DFT results

| compound | space group | functional | energy of cohesion [eV/atom] |
|---|---|---|---|
| GeC | No. 136 | AFQMC | 5.361 |